DFT results

When the tetragonal (P42/nmc) phase of HfO2 with cation-site Y on 3.12% of cation sites and anion-site H on 1.56% of anion sites (fully relaxed, single Hf31YO63H SQS) is calculated with r²SCAN+rVV10, the effective coordination number of hydrogen is 2.6 and the mean bond length of hydrogen atoms is 2.121 angstrom.